Calculated properties

v2-sregTM gives CrWTiHf2N5 [Imm2] a near-Fermi-level density of states (DOS, window half-width ≈ 0.4 eV) of 0.409 states/eV per atom, a spin polarization around the Fermi energy of -11.74 % and a largest atomic spin magnetic moment of 2.305 Bohr magnetons.
r2SCAN+rVV10 gives a ruthenium atom occupying a manganese lattice site in rubidium sodium manganese oxide Rb2NaMnO4 [P2_1/m] (substituted fraction x = 1/4) a total magnetic moment per cell of 7 Bohr magnetons and a largest atomic spin magnetic moment of 1.548 Bohr magnetons.
vdW-DF2 gives a cadmium atom occupying a magnesium lattice site in intermetallic MgRh2Pt [P4/mmm] (substituted fraction x = 1/8) a near-Fermi-level density of states (DOS, window half-width ≈ 0.4 eV) of 0.861 states/eV per atom.
PBEsol gives an oxygen atom occupying a carbon lattice site (next to 6 Nb) in TiNb5C2N4 [P1] (substituted fraction x = 1/8) (remark: doubtful) a substitutional energy of -2.77 eV.
PBEsol predicts that a neutral aluminum antisite on the copper site in intermetallic Ni3CuAl4 [Im-3m] (32-atom simulation cell) has a near-Fermi-level density of states (DOS, window half-width ≈ 0.4 eV) of 0.310 states/eV per atom.
PBEsol gives the (010) surface of hafnium titanium germanide Hf2Ti3Ge4 [P2_1/c] (3.4 Å thick film) a work function φ of 4.01 eV.
HSEsol gives a neutral bromine antisite on the yttrium site in a sheet of yttrium bromide (32-atom simulation cell) an electron affinity (EA) of 6.83 eV.
LDA gives B2 PdCu a near-Fermi-level density of states (DOS, window half-width ≈ 0.4 eV) of 1.090 states/eV per atom.
r2SCAN predicts that the (100) surface of MgIn2Ga2 [P4/mbm] (3.6 Å film) has a near-Fermi-level density of states (DOS, window half-width ≈ 0.2 eV) of 0.379 states/eV per atom.
PBEsol+D4 gives tribarium silicate [P-43m] a G_VRH of 31.51 GPa, an E_VRH of 84.10 GPa, an elastic tensor component C11 of 117.2 GPa, an elastic tensor component C12 of 68.35 GPa, an elastic tensor component C44 of 37.37 GPa and a Poisson's ratio from the Hill-averaged bulk and shear moduli of 0.334.
r2SCAN+D3(BJ) predicts that the (10-10) surface of intermetallic ZrTa2 [P6_3/mmc] (4.8 Å thick film) has a near-Fermi-level density of states (DOS, window half-width ≈ 0.2 eV) of 1.190 states/eV per atom.
HSEsol predicts that a neutral vanadium antisite on the molybdenum site (next to 1 V and 7 W) in intermetallic VW5Mo6 [Immm] (24-atom simulation cell) has a near-Fermi-level density of states (DOS, window half-width ≈ 0.4 eV) of 0.367 states/eV per atom.
HSE06 predicts that a tungsten atom occupying a vanadium lattice site in VAl2B2O7 [R32] (substituted fraction x = 1/4) (remark: doubtful) has a calculated widest gap in the density of states around E_F of 1.581 eV.
r2SCAN+SOC gives the (110) surface of intermetallic Ca2ScPd3 [P4/mmm] (9.5 Å thick film) a work function φ of 3.10 eV.
PBEsol predicts that intermetallic Y3Cu2Al [P4/mmm] has an atomic volume of 21.0 Å³/atom.
GAM predicts that the (10-11) surface of scandium tantalum oxide Sc6TaO12 [R-3] (11.8 Å thick film) has a work function φ of 6.53 eV.
LDA gives a tellurium atom occupying an arsenic lattice site (site 1 of 6) in ordered Ga0.5Al0.5As [P1] (substituted fraction x = 1/12) (remark: doubtful: it includes the strain energy of another functional's geometry) a substitutional energy of 0.93 eV.
PBEsol gives the (100) surface of InGa4Sb5 [Imm2] (8.8 Å film) a calculated band gap of 0.58 eV.
EAM (force field) gives the (11-20) surface of intermetallic ZrAgAl [P6_3/mmc] (9.1 Å thick film) a surface energy γ of 1.12 J/m^2.
LDA gives the (001) surface of intermetallic AgInBi [Immm] (17.6 Å thick film) (remark: doubtful: it includes the strain energy of another functional's geometry) a surface energy γ of 0.82 J/m^2.
HSE06 predicts that a neutral magnesium antisite on the tin site in intermetallic Mg2Au4Sn [C2/m] (42-atom simulation cell) has a near-Fermi-level density of states (DOS, window half-width ≈ 0.4 eV) of 0.260 states/eV per atom.
PBEsol predicts that a neutral missing carbon atom (next to 3 Nb and 3 Ta) in ordered Ta1.25Nb0.75C [Cm] (36-atom simulation cell) has a near-Fermi-level density of states (DOS, window half-width ≈ 0.4 eV) of 0.450 states/eV per atom.
HSE06 predicts that barium aluminum tantalate [Fm-3m] has a calculated widest gap in the density of states around E_F of 5.145 eV and a calculated electronic gap between occupied and empty levels of 5.145 eV.
r2SCAN predicts that a cadmium atom occupying a copper lattice site in intermetallic CoCuAl [F-43m] (substituted fraction x = 1/16) (remark: doubtful: the cells may be in different spin or electronic states, so their differences needn't come from the stated change) has a substitutional energy of -3.93 eV.